Computed values

| Formula | Symmetry | System | Theory | Remark | Result |
|---|---|---|---|---|---|
| bare tetragonal SrTiO3(001), SrO-ended | - | ordered monolayer of the sulfonic acid C4H10O3S (R-SO3H → RSO3* + H*, R = butyl, H* on a surface anion) | optB88-vdW on rev-vdW-DF2 geometries | this kind of calculation missed its lab check | most stable coverage by energy per molecule (among 2.2, 3.3 and 4.95) 2.20 molecules/nm² |
| As on Ga's site with added H near the interface of Al2O3 on As-terminated In0.5Ga0.5As(001) | - | 2.3 Å into the In0.5Ga0.5As from interface 1, the upper As-terminated (001) face of In0.5Ga0.5As against Al2O3 | HSE06 | one site in one model; not checked against measurements | hydrogen binding energy (positive when bound, relative to the free atom) for a charge-conserving reaction at q = +1 2.51 eV; hydrogen binding energy (positive when bound, relative to the free atom) for a charge-conserving reaction at q = 0 1.78 eV; hydrogen binding energy (positive when bound, relative to the free atom) for a charge-conserving reaction at q = -1 2.54 eV; binding energy with respect to free atomic hydrogen (positive if favorable) for a Fermi level at the In0.5Ga0.5As valence band edge 2.50 eV; energy gain on capture of a neutral H atom from vacuum (Fermi level at the centre of the In0.5Ga0.5As gap, positive if exothermic) 2.46 eV; binding energy relative to an isolated H atom with the Fermi level at the conduction band minimum of In0.5Ga0.5As (positive = bound) 2.20 eV |
| O adsorbed on clean Ag(111), coverage 13.9 nm⁻² | - | 0.86 nm² cell | r²SCAN+rVV10 | a rebuilt layer, which a real surface needn't reach; from a provisional projection | ICOHP prior to modification, averaged over the intact Ag–Ag back bonds of a lifted surface Ag that ends up bound to 2 added O -0.60 eV; ICOHP_avg of the unbroken back bonds to Ag following modification (raised surface Ag bearing 2 added O) -0.31 eV |
| 4H-SiC:Cd (P63mc, [Cd] = 3.0×10²¹ cm⁻³, 6.25% of C sites) | - | periodic array of neutral dopants, site beside 4 Si (hexagonal), at the undoped r2SCAN lattice, site symmetry 3m, no spin-orbit coupling | LAK on r²SCAN geometries | not checked against measurements; the structure may be peculiar to so small a cell; another form is close in energy, and other methods may prefer it | computed mean energy of the lowest impurity band in the gap above the valence band edge 0.84 eV; computed bottom of the lowest dopant-induced band in the gap, with respect to the VBM 0.35 eV; computed E_top − E_VBM of the lowest in-gap impurity band 1.13 eV; filling of the first impurity band in the gap 100 %; localization on Cd of the lowest impurity band in the gap 21 %; projection onto Cd's neighbours of the lowest-lying in-gap impurity band 30 % |
| [Ce(C3H5O3)(H2O)7]²⁺ dissolved in water | - | tricapped trigonal prismatic, doublet, ligand bound by 1 alcohol OH and 1 carboxyl O, protonated at coordinated alcohol O; ligand, in any protonation state: L-lactate | ωB97M-V/SMD//B3LYP-D4 with no outer waters | - | Wiberg bond order of the Ce–O(carboxyl) bond 0.43; Wiberg index for Ce bonding to the coordinated alcohol OH of the ligand 0.32; Ce–Ow Wiberg bond index (min) 0.26; max Wiberg BO for Ce–aqua bonds 0.29 |
| clean aluminum (111) surface | - | ordered monolayer of the thiol C6H5F9S (R-SH → RS* + ½ H2, R = 1H,1H,2H,2H-perfluorohexyl) | optB88-vdW on rev-vdW-DF2 geometries | this kind of calculation missed its lab check | most stable coverage by energy per molecule (among 2.42, 2.9 and 3.63) 3.63 molecules/nm² |
| pristine (110) surface of rutile GeO2 | - | ordered monolayer of the phosphonic acid C10H6F17O3P (R-PO(OH)2 → RPO3H* + H*, R = 1H,1H,2H,2H-perfluorodecyl, H* on a surface anion), 3.74 molecules per nm², 2 per cell | rev-vdW-DF2 | this kind of calculation missed its lab check; sensitive to the slab's thickness; such tilts were far too large; a proton has passed between the heads, so the equation gives their average form | average chain tilt angle with respect to the surface normal 20 deg |
| bilayer of GaSe-type GaInTe2 (Te-Ga-In-Te from the bottom) midway between AbbA BccB and AbbA CaaC stacking | - | sites lettered from the bottom, anions in capitals | rev-vdW-DF2 | not checked against measurements; sensitive to the choice of valence shells | total energy relative to the AbbA BccB-stacked bilayer 25.10 meV per unit cell; distance from the top atomic plane of the lower layer to the bottom atomic plane of the upper layer 3.470 Å |
| gaseous SiCl3(NH2) | - | name: aminotrichlorosilane | binary-encounter-Bethe (BEB) theory on G0W0 levels//ωB97X-D3(BJ) | not checked against measurements | total electron impact ionisation cross-section at 100 eV 14.7 Å²; total electron impact ionisation cross-section at 200 eV 11.4 Å²; total electron impact ionisation cross-section at 500 eV 6.54 Å²; total electron impact ionisation cross-section at 1000 eV 3.92 Å² |
| interstitial O near the Al2O3/GaN(0001) interface | - | 2.2 Å into the GaN from interface 1, the Ga face, (0001), of GaN against Al2O3, bonded to 4 Ga at charge +2, bonded to 3 Ga at charge -2 | r2SCAN | one site in one model; a metastable level in HSE06; not converged with the cell's size; the same calculation in HSE06 missed its lab check | ε(-1/-2) − E_VBM, GaN 1.41 eV |
| non-crystalline In–Ga–Zn oxide with [In]:[Ga]:[Zn] = 1:1:2 | - | Zn atom (bonded to 4 O and 1 H; to 4 O without the defect; 2.18 Å from the defect) at interstitial H (charge -1; as H on metal; nearest metals Ga at 1.7 Å, Zn at 2.2 Å, In at 2.2 Å, Zn at 2.8 Å and In at 3.1 Å) | HSE06 on r²SCAN geometries | such values missed their lab check; a learned potential made the glass; usually not the lowest form at this charge | QCC C_Q for Zn-67 12.5 MHz |
| the reaction Ru(C6H6)(tmm)* → Ru(C6H6)* + tmm* on Ru(0001) precovered with 7.5 CO per nm² | - | 1.59 nm² cell, tmm: trimethylenemethane | harmonic transition-state theory on r²SCAN+rVV10//rev-vdW-DF2 | the same calculation in rev-vdW-DF2 missed its lab check on clean surfaces' barriers; the path may rise further; only an estimate, as no saddle converged; may be too fast, as any rise to the separated fragments isn't counted | base-10 logarithm of the forward reaction rate constant in s⁻¹ at 200 °C -31.2; base-10 logarithm of the forward reaction rate constant in s⁻¹ at 300 °C -23.7; base-10 logarithm of the forward reaction rate constant in s⁻¹ at 400 °C -18.4; log₁₀ of the reaction probability per gas-surface collision at 300 °C, without blocking by the layer -22.5 |
| 4H-SiC | - | carbon-gallium pair (C_{Si}–Ga_{Si}), in its lowest form at each charge | DD-r²SCAN | not checked against measurements | relaxation volume in charge state -1 with the Fermi level at the valence band maximum -5.4 Å^3; defect relaxation volume in charge state -1 at EF = E_CBM -5.9 Å^3; change in formation energy per unit tensile biaxial strain in the (001) plane for charge state -1 with the Fermi level at the valence band maximum 187 meV/%; minimum ∂E_form/∂ε over orientations, uniaxial tension along [100] with lateral relaxation, charge state -1, Fermi level at Ev 71 meV/%; max ∂E_form/∂ε for [100] uniaxial stress, tension positive, maximum taken over orientations, charge state q = -1, εF = VBM 76 meV/% |
| a-InZnO (In:Zn = 5:1) | - | O atom (bonded to 4 In; 3.45 Å from the defect) at an O vacancy (charge +2; the missing O was bonded to 1 In and 2 Zn; nearest metals In at 2.2 Å, Zn at 2.3 Å, Zn at 2.5 Å, In at 3.2 Å and In at 3.7 Å) | r2SCAN | such values missed their lab check; a learned potential made the glass | electric quadrupole coupling constant C_Q of the O-17 nucleus 1.89 MHz; quadrupole asymmetry parameter η 0.86 |
| beta-Ga2O3 | C2/m | tantalum replacing gallium (Ta_{Ga}), on the Ga site with 6 O neighbours at a mean 2.00 Å, net spin 0 μB at charge +2 and 1 μB at charge +1 | HISS + one-dimensional multiphonon theory with HSE06 coupling | other routes probably dominate; near or past the s-wave limit, so it only shows fast capture; such values missed their lab check badly, and real capture can be far faster | direct MPE electron capture cross section at 300 K (initial charge +2) 5e-13 cm² |
| the gas-phase dissociative electron attachment e⁻ + NiCl2(NCMe) → NiCl(NCMe)⁻ (rearranged) + Cl | - | NCMe: acetonitrile | r²SCAN-D4//ωB97X-D3(BJ) | not checked against measurements; the double hybrid and the other functionals disagree | thermodynamic threshold (T = 0 K) 1.47 eV |